Calculations on randomly distributed I_Ru substitutional defects in hexagonal Ru (space group P63/mmc, No. 194) (defect-to-lattice-site ratio 6.2:100, frozen ions, orientationally averaged) with r2SCAN + Kubo-Greenwood on PBEsol geometries yield a residual resistivity of 57.5 μΩ cm and a residual resistivity per defect concentration of 9.2 μΩ cm per % of sites.